Calculated properties

Task: estimate the ωB97X-D3(BJ) result for the gas-phase abstraction Co(acac)2 + H → Co(CH3C(O)CHC(CH2)O)(acac) + H2 (acac: acetylacetonate).
Answer: q_Hirshfeld(Co) in product 1 0.42 e, newly formed H–H bond length in the second product 0.76 Å and Mayer bond order (MBO) of the H–H bond formed in the second product 1.00

Q: What does ωB97X-D3(BJ) give for the gas-phase abstraction Co(tmeda)Cl2 + CH3 → Co(CH3N(CH3)CH2CHN(CH3)CH3)Cl2 + CH4 (tmeda: tetramethylethylenediamine) (remark: spin-contaminated)?
A: The q_Hirshfeld(Co) in product 1 is 0.24 e.